Mg6In2N [P4/mmm] / DFT-r2SCAN / magnetic moment 0.00 μB per atom